DFT results

At the a collision-limit estimate on CCSD(T)//PBE0-D3(BJ) level, the gas-phase reaction Os(CO)3 → Os(CO)2 + CO (remark: not checked against measurements; spin-orbit coupling is treated only roughly; a ground state's spin is unsure) shows an upper bound on log10(k∞/s⁻¹) at 200 °C of -5.7, an upper bound on log10(k∞/s⁻¹) at 300 °C of -1.8 and an upper bound on log10(k∞/s⁻¹) at 400 °C of 0.9.
At the rev-vdW-DF2 level, splitting of chemisorbed CH3CCH into adsorbed CH3CC and a hydrogen adatom on Si-terminated Mo3Si(110) shows a C-H separation at the saddle point for the dissociating bond of 1.67 Å, an imaginary frequency of the transition state (magnitude, rigid slab) of 713 1/cm, a q_ads(TS), net Bader charge of -1.77 e and a ZPE correction to Ea,fwd of -0.14 eV.
At the r2SCAN meta-GGA level, a freestanding 4.04 nm (111) film of NiSi2 [Fm-3m, #225] (39 atomic layers, both faces Si-terminated and cut 0.78 Å above the next Ni layer, 300 K, current along [10-1], by projection on atomic spheres) shows a relative contribution of atomic layer 7 from the top (silicon) to the ballistic conductance of 1.3 %, a relative contribution of atomic layer 8 from the top (nickel) to the ballistic conductance of 5.2 %, a relative contribution of atomic layer 9 from the top (silicon) to the ballistic conductance of 1.5 %, a relative contribution of atomic layer 10 from the top (silicon) to the ballistic conductance of 1.4 %, a relative contribution of atomic layer 11 from the top (nickel) to the ballistic conductance of 4.9 % and a relative contribution of atomic layer 12 from the top (silicon) to the ballistic conductance of 1.4 %.
At the ωB97X-D3(BJ) level, the gas-phase protolysis Ir(EtCp)(chd) + CH3OH → Ir(CH3O)(chd) + EtCpH (EtCpH: 1-ethylcyclopentadiene, chd: 1,3-cyclohexadiene) shows an Ir-O bond length in the first product (bond formed by the reaction) of 1.88 Å, a Mayer bond order (MBO) of the newly formed Ir–O bond in the first product of 0.93, a Hirshfeld partial charge on the Ir atom of the first product of 0.20 e, a length of the newly formed H–C bond in the second product of 1.11 Å and a Mayer bond order of the new H-C bond in the second product of 0.92.
According to r2SCAN meta-GGA, an O atom (bonded to 2 In, 1 Ga and 1 Zn; to 1 In, 1 Ga and 1 Zn without the defect; 3.36 Å from the defect) at an O vacancy (charge 0; the missing O was bonded to 2 In and 1 Ga; nearest metals In at 1.5 Å, In at 2.0 Å, Ga at 2.9 Å, Ga at 3.2 Å and In at 3.2 Å) in amorphous InGaZnO4 of low density (5.53 g/cm³) (remark: not checked against measurements; a learned potential made the glass; with the core hole its sign may differ) has an initial-state O 1s core-level binding energy shift relative to the O average in the defect-free film of -0.09 eV and a defect-induced initial-state shift in the O 1s binding energy of the same atom of -0.16 eV.
At the r2SCAN+rVV10//rev-vdW-DF2 level, IrCl(CO)3* + Al* → Ir(CO)3* + AlCl* on the Al/Ir-terminated IrAl(110) surface (remark: this method puts whole depositions too far uphill) shows an energy of reaction with all species adsorbed separately of -1.69 eV.
At the r2SCAN with semicore states level, an O atom (bonded to 2 Ga and 1 Zn at 1.84 to 1.99 Å) in amorphous 4:2:3 indium-gallium-zinc oxide (defect-free, quenched sample 3) (remark: such values missed their lab check; a learned potential made the glass) shows a ¹⁷O quadrupole coupling C_Q (eQV_zz/h) of 5.32 MHz.
According to B2GP-PLYP-D3(BJ)//ωB97X-D3(BJ), gaseous GaCl2Br (name: bromodichlorogallium) (remark: not checked against measurements) has an AIE of 10.83 eV, a vertical electron affinity (VEA) of 0.55 eV, an adiabatic electron affinity Eea of 1.92 eV and a first VDE of the corresponding monoanion of 3.15 eV.
According to r2SCAN+rVV10//rev-vdW-DF2, adsorbed I atoms on the Ni-terminated δ-Ni2Si(100) facet (b < a < c setting) (1.05 nm² cell) (remark: not checked against measurements) has an adlayer formation energy per adsorbate at 1.0/nm², with gas-phase I2 as the reference state of -2.19 eV, an adlayer formation energy per adsorbate at 1.9/nm², with gas-phase I2 as the reference state of -2.18 eV, an adlayer formation energy per adsorbate at 2.9/nm², with gas-phase I2 as the reference state of -2.01 eV, an adlayer formation energy per adsorbate at 3.8/nm², with gas-phase I2 as the reference state of -1.90 eV, an adlayer formation energy per adsorbate at 4.8/nm², with gas-phase I2 as the reference state of -1.83 eV and an adlayer formation energy per adsorbate at 5.7/nm², with gas-phase I2 as the reference state of -1.72 eV.
At the DFT (PBEsol) level, a Si atom occupying a Ti lattice site (Si_{Ti}) in rock-salt CTi (remark: not checked against measurements) shows a trace of the relaxation volume tensor of -2.7 Å^3, a strain derivative of the formation energy under tensile biaxial strain in the (001) plane of 71 meV/% and a dE_f/dε (uniaxial stress ∥ [100], tensile ε > 0) of 29 meV/%.
According to r2SCAN+rVV10, a 5-layer stack of WS2 in AbA CaC BcB CaC AcA stacking (sites lettered from the bottom, anions in capitals) has an in-plane lattice parameter a constrained to the monolayer value of 3.173 Å.
According to r2SCAN+rVV10, the reaction O-H* + Ru(acac)3 → O-Ru(acac)2* + Hacac (Ru(acac)3 = tris(acetylacetonato)ruthenium) at a full inhibitor layer of acetic acid (bound by AcOH + OH* → C2H3O2* + H2O; 0.7 per nm²) on methylated a-SiO2 slab modeling SiOCH, bearing 2.8 Si-CH3 groups and 1.4 OH groups per nm² (1.45 nm² cell) (remark: one patch of a glass that a learned potential made; the slab may have a lower form) has a shorter reacting H-O distance at the transition state of 1.09 Å, a transition-state H-O distance of the reacting pairs, longer of the two of 1.38 Å, a shortest reacting Ru–O distance at the TS (of 3) of 2.04 Å and a d(Ru–O)_TS, longest of 3 reacting pairs of 3.29 Å.
At the HSE06 on r2SCAN geometries level, an In atom (neighbours O at 2.13, 2.16, 2.16 and 2.26 Å; H at 2.32 Å; nearest metal In at 3.20 Å; 2.0 Å from the defect) at an O vacancy holding one H (charge 0; as H on metal; the missing O was bonded to 3 In; nearest metals In at 2.0 Å, In at 2.3 Å, In at 2.5 Å, In at 3.0 Å and In at 3.5 Å) in amorphous In-Ga-Zn oxide (In:Ga:Zn = 3:2:1) (remark: not checked against measurements; a learned potential made the glass; it may ionize in a larger cell; this method's Ga and In couplings were 30 to 70% too small in two measured radicals; the isotropic part lacks core polarization; this form is never the stable one in HSE06) shows a Fermi contact term for ¹¹⁵In of 1704 MHz, a principal hyperfine parameter Aii of ¹¹⁵In (smallest in magnitude) of 1664 MHz, an A_mid(¹¹⁵In) (hyperfine principal value of intermediate magnitude) of 1669 MHz and a ¹¹⁵In hyperfine coupling tensor principal component (largest in magnitude) of 1778 MHz.
According to HSE06 hybrid DFT, oxygen vacancy near the a-HfO2/a-Al2O3 interface (4.1 Å into the amorphous HfO2 from interface 2, at a site bonded to 3 Hf) (remark: one site in one model) has a net spin moment, q = +1 of 1 μB, a shortest Hf-Hf distance across the vacancy in charge state +1 of 4.12 Å and a maximum Hirshfeld spin moment on a single atom (Hf), charge state +1 of 0.41 μB.
According to r2SCAN+rVV10, the tetragonal P42/nmc phase of Hf0.5Zr0.5O2 with Al (6.25% of cation sites) and Ge (3.12% of cation sites), charge-balanced by vacancies on 1.56% of the O sublattice (stress-free, one quasi-random Zr15Hf14Al2GeO63 cell) (remark: this method missed its lab check; the tetragonal cell is distorted, and is tetragonal only on average) has an energy relative to the polar orthorhombic Pca2_1 phase of -19.5 meV per formula unit.
At the B2GP-PLYP-D3(BJ)//ωB97X-D3(BJ) level, the gas-phase dissociative electron attachment e⁻ + SnMe3(iPr) → SnMe3⁻ + iPr (remark: not checked against measurements) shows a thermodynamic threshold energy at 0 K of 1.08 eV.
According to PBE0-D3(BJ)//ωB97X-D3(BJ), the gas-phase dissociative ionization e⁻ + GeCl3I → GeCl3⁺ + I + 2 e⁻ (remark: not checked against measurements) has a thermodynamic threshold energy at 0 K of 11.04 eV.
At the LC-ωPBE-D3(BJ)/SMD//B3LYP-D4 with no outer waters level, the aqueous conversion of [In(C2H3O2)2(H2O)4]⁺ (octahedral, singlet, ligand bound by 2 carboxyl O) to [In(C2H3O2)2(H2O)5]⁺ (pentagonal bipyramidal, singlet, ligand bound by 2 carboxyl O) (balanced by liquid water; ligand, in any protonation state: acetate) (remark: not checked against measurements) shows a standard Gibbs energy change at 25 °C of 28.6 kJ mol⁻¹.
At the transition-state theory on rev-vdW-DF2//r2SCAN+rVV10 level, the reaction SiH2(NEt2)2 → C8H21N2Si* + H* (by C-H scission; SiH2(NEt2)2 = bis(diethylamino)silane) at a full inhibitor layer of butanethiol (bound by BuSH → C4H9S* + ½ H2; 5.9 per nm²), less one molecule per cell, on clean Mo(110) surface (1.54 nm² cell, gas at 10 Pa) (remark: not checked against measurements; an unconfirmed saddle; with estimated vibrations) shows an Arrhenius activation energy referenced to the adsorbed state at 250 °C of 1.58 eV, a log10 of the forward rate constant from the adsorbed state (s⁻¹) at 250 °C of -3.6, a log kb (base 10, backward reaction, s⁻¹) at 250 °C of 4.1 and a log10 of the reaction probability at 250 °C of -18.7.
At the PBE0-D3(BJ)//ωB97X-D3(BJ) level, the reaction IrCl(PF3)2(g) → Ir(PF3)2(g) + Cl(g) (remark: not checked against measurements) shows a BDE at 0 K of 4.45 eV.
According to HSE06 on r2SCAN geometries, an In atom (bonded to 5 O; 2.78 Å from the defect) at interstitial H (charge -1; as a hydroxyl; nearest metals In at 2.6 Å, In at 2.6 Å, In at 2.8 Å, Zn at 3.1 Å and In at 3.2 Å) in amorphous 2:2:1 indium-gallium-zinc oxide (remark: such values missed their lab check, which had only other elements; a learned potential made the glass; metals trap two of the electrons, and in HSE06 such forms are almost never as stable as charge +1; includes a lasting rearrangement of the glass) has a C_Q(¹¹⁵In) of 76 MHz.
According to B3LYP-D4/C-PCM, the second transition state in the aqueous oxidation of the Si-C bond of SiF3-CH3 (a cluster model of a low-k organosilicate) by H2O2 with F⁻ (3 further explicit waters, etchant at 1 mol/L, its parts already together, multistep oxidation; at this point: Si-O forms, C-O forms, Si-C breaks, O-O breaks and H transfer) has a r(Si–C_leaving) of 2.009 Å, a magnitude of the unstable-mode frequency of 552 1/cm, a r(Si–O, forming) of 1.997 Å and a ∠(incoming group···central atom–leaving group) of 91 deg.
At the r2SCAN-D4//ωB97X-D3(BJ) level, gaseous Re(OH)2⁺ (triplet, cation of: dihydroxorhenium) (remark: the singlet is spin-contaminated, so the true gap is probably about twice this; a ground state's spin is unsure) shows a ΔE_elec(singlet − triplet) of 0.16 eV.
At the PBEsol on r2SCAN+rVV10 geometries level, a free-standing (011) film of 8 cation layers cut from non-polar orthorhombic (Pbcn) ZrO2 (indexed on a 5.0 × 5.6 × 5.2 Å cell, with 3 H2O taken up on each face per 38 Å² cell) (remark: not checked against measurements; the Pbcn crystal isn't quite a minimum; sensitive to the arrangement of H) shows an absolute vacuum-level difference between the two surfaces of 0.49 eV.